With PET-MAD, by classical dynamics, we obtain for tetragonal Ta₅Sn₂Ge (space group I4/mcm, no. 140) (element: Sn, temperature: 1200, vacancies: 2) (remark: an upper limit) a base-10 logarithm of the tin tracer diffusivity D* (or its upper bound) at 1200 K and 2% vacancies on the Sn sublattice, by MD using a universal MLIP of -8.13 cm²/s.